According to DFT-PBEsol, PbSi7 (Cm, no. 8) has a density of states within about 0.2 eV of the Fermi level of 0.062 states/eV per atom.
At the WC level, Y2PdAg (Fm-3m, no. 225) shows an energy of formation of -0.62 eV/atom.
According to PET-OMat-S+D3(BJ) (machine-learned potential), zirconium trisulphide (P21/m, no. 11) (+1.5% [010] uniaxial strain) has a lowest optical phonon at the zone centre (negative if imaginary) of 74.57 cm⁻¹.
According to DFT-PBEsol, WNiB (Cmcm, no. 63) has a bulk modulus of 309 GPa.
According to DFT-r2SCAN, InGaAl3N5 (R3m, no. 160) has a volume of 11.6 Å³/atom.
At the DFT-r2SCAN level, PtAlSi (F-43m, no. 216) (lattice parameters set to PtGaSi values) shows an electron-phonon coupling constant λ of 0.511 and an electrons' mean free path at 300 K of 10.68 nm.
At the DFT-HSE06 level, NiCu2 (P-3m1, no. 164) (+1.5% [11-20] uniaxial strain) shows a density of states within about 0.2 eV of the Fermi level of 0.385 states/eV per atom, a mean Fermi velocity of 7.203 10⁵ m/s, an energy relative to the unstrained cell of 0.583 meV/atom and a uniaxial stress, positive in tension of 1.843 GPa.
According to r2SCAN+rVV10, K2TeBr3Cl3 (Cm, no. 8) has an energy of formation of -1.43 eV/atom.
According to r2SCAN+D3(BJ), YLuPBiO8 (I-4m2, no. 119) (remark: without LO-TO splitting) has a top optical phonon of 1022 cm-1.
According to DFT-r2SCAN, SiSe2O6 (P21/c, no. 14) has a static permittivity of 7.1.
At the SevenNet-l3i5 (machine-learned potential) level, TlInZnSiTe4 (I222, no. 23) (+0.5% [100] uniaxial strain) shows an energy relative to the unstrained cell of 0.117 meV/atom and a uniaxial stress, positive in tension of 0.236 GPa.
According to DFT-HSE06, CdZn3S3Te (P3m1, no. 156) has a calculated smallest direct gap of 1.132 eV.
According to AM05, VSe (Pnma) has a density of states within about 0.4 eV of the Fermi level of 0.900 states/eV per atom.
According to DFT (LDA), MgHgS2 (Cm, no. 8) has a volume of 23.5 Å³/atom.
According to rSCAN, Hf2GaBi3 (P-4m2, no. 115) (pressurized to 3 GPa) has a volume of 23.3 Å³/atom.
At the PBEsol+DMFT level, YNiSiN (P4/nmm) (on the lattice of LaNiSiN) shows a largest lasting moment of a d shell in the paramagnet of 0.074 μB, a largest instantaneous moment of a d shell of 0.994 μB and a mass enhancement of the quasiparticles of 1.166.